Simulation summary

Q: What does r²SCAN give for Ti$_7$TaN$_8$ in Fm$\bar{3}$m?
A: The magnetic moment is 0.00 μB per atom.

Task: estimate the r²SCAN result for ScAlB$_3$ in R$\bar{3}$m.
Answer: formation energy -0.56 eV per atom

Q: What does r²SCAN give for the (10-12) surface of Nb5Ge3C in P63/mcm?
A: The work function is 3.95 eV.

Q: What does r²SCAN give for Zr$_4$GaC$_2$ in P6$_3$/mmc (spin-orbit: if heavy)?
A: The resistivity at 300 K of a square wire 8 nm wide in r2SCAN, with any correction for spin-orbit coupling is 45.9 μΩ cm.